Calculated properties

| Formula | Space group | System | Theory | Remark | Result |
|---|---|---|---|---|---|
| Ni2 O7 V2 | C2/m, no. 12 | - | PBEsol+U | - | maximum spin magnetic moment on a single atom 1.697 Bohr magnetons |
| I1 O1 Pu1 | P4/nmm, no. 129 | free-standing 2D crystal, 1-layer slab | rev-vdW-DF2+SOC | - | maximum spin magnetic moment on a single atom 4.610 Bohr magnetons; maximum on-site orbital magnetic moment (absolute value) 3.010 Bohr magnetons |
| Mn1 S6 V2 | C2/m, no. 12 | - | HSE06+D3(BJ) | doubtful | maximum spin magnetic moment on a single atom 3.111 Bohr magnetons |
| Au4 Sc1 V1 | P4/mmm, no. 123 | Zn substitutional on Au (Zn_{Au}) (next to 5 Au, 4 Sc and 1 V), substituted fraction x = 1/16 | HSE06 hybrid DFT | - | maximum spin magnetic moment on a single atom 2.470 Bohr magnetons |
| Al1 Co1 Rh1 Zn1 | F4̄3m, no. 216 | (110) facet, 6.2-Å-thick slab | HSE06 hybrid DFT | - | maximum spin magnetic moment on a single atom 1.865 Bohr magnetons |
| CaRuO4 | I41 | - | rMS-RPBEl | - | maximum spin magnetic moment on a single atom 1.036 Bohr magnetons |
| F6 In1 Mn1 V1 | P312, no. 149 | (112̄0) facet, 8.2-Å-thick slab | HISS | - | maximum spin magnetic moment on a single atom 4.493 Bohr magnetons |
| Ba1 Mn1 P2 Se8 | P3̄, no. 147 | - | DFT (PBEsol) | - | maximum spin magnetic moment on a single atom 2.619 Bohr magnetons |
| Al1 Ba1 O6 Ti2 | Cm, no. 8 | - | r2SCAN+rVV10 | - | maximum spin magnetic moment on a single atom 0.640 Bohr magnetons |
| Ruddlesden–Popper NaPrTiO₄ | - | - | HISS | - | maximum spin magnetic moment on a single atom 1.863 Bohr magnetons |
| Np1 O1 S1 | P4/nmm, no. 129 | (100) facet, 7.5-Å-thick slab | r2SCAN meta-GGA | - | maximum spin magnetic moment on a single atom 3.132 Bohr magnetons |
| Cu2 Mn1 Rb2 Te4 | - | slab model of the (110) surface, ca. 8 Å thick, in the ordered crystal's own setting, outermost Te sites occupied by Se | SOGGA | - | maximum spin magnetic moment on a single atom 3.093 Bohr magnetons |
| Fe1 O8 Sb1 Sr4 | Cmmm, no. 65 | - | TASK | not the ground state | maximum spin magnetic moment on a single atom 4.216 Bohr magnetons |
| Ba1 F12 Rh2 | P1̄, no. 2 | free-standing 2D crystal, layer count 2 | r2SCAN meta-GGA | - | maximum spin magnetic moment on a single atom 1.064 Bohr magnetons |
| Bi1 Cl6 Cs1 Mn1 | P312, no. 149 | - | rSCAN | - | maximum spin magnetic moment on a single atom 4.525 Bohr magnetons |
| Ba1 Ir1 O6 Sc1 | P312, no. 149 | (112̄0) facet, 10.6-Å-thick slab | r2SCAN meta-GGA | - | maximum spin magnetic moment on a single atom 1.252 Bohr magnetons |